According to HSE06 (partly with r²SCAN force constants) + T-matrix and Boltzmann transport, the point defect F_{C} in 3C-SiC (defects of charge +3, ignoring scattering from mobile carriers) (remark: the same calculation in r2SCAN missed its lab check on dopants that give free carriers; the defect's scattering is probably a little low; rough, as it's largely extrapolated to long waves; rough, as a distortion around the defect is nearly unstable) has a lattice part of the thermal conductivity at 300 K with 1 × 10²¹ defects per cm³ of 74.7 W m-1 K-1.